Crystal  Space group  Case  Method  Elastic strain energy [meV atom⁻¹]  ⟨σ_∥⟩ (tension positive) [GPa]
MgSrS2O8  R-3, no. 148  +3% biaxial strain in the (0001) plane, other dimensions held  DFT-r2SCAN  10.32  4.340
In2LaCsI6  R3, no. 146  +0.8% biaxial strain in the (0001) plane  DFT-PBEsol  0.249  0.104